ZrSi2 (zirconium silicide) in Cmcm, freestanding 0.99-nm-thick (010)-oriented thin film, [001] transport at 300 K, 6 atomic layers, two Si-terminated surfaces with an as-cut outer Si–Zr interlayer distance of 2.14 Å
functional: PBEsol + non-self-consistent spin-orbit coupling on rescaled r2SCAN geometries
remark: not checked against measurements
ballistic conductance per width (Fermi level shifted by -0.2 eV): 10.5 G₀/nm
ballistic conductance per width (Fermi level shifted by -0.1 eV): 11.1 G₀/nm
ballistic conductance per width (Fermi level shifted by +0.1 eV): 8.54 G₀/nm
ballistic conductance per width (Fermi level shifted by +0.2 eV): 7.17 G₀/nm